Calculated properties

1. AsSeCl (space group P3m1, #156), 2D slab, number of layers: 2: LDA (remark: doubtful) electron affinity 4.2 eV
2. cesium ruthenium oxide Cs4RuO4 (space group I4/m, #87), (0 0 1)-oriented surface, 11.8 Å thin film: BEEF-vdW (remark: not the ground state; doubtful: the result may have an error that comes from the set-up or the analysis) electron affinity 1.8 eV
3. calcium magnesium selenide Ca2MgSe3 (space group Immm, #71), (1 0 0)-oriented surface, 6.1 Å thin film: HISS electron affinity 3.3 eV
4. TlI3 (thallous triiodide) (space group Pnma, #62), (0 0 1)-oriented surface, 19.1 Å thin film: optPBE-vdW electron affinity 4.5 eV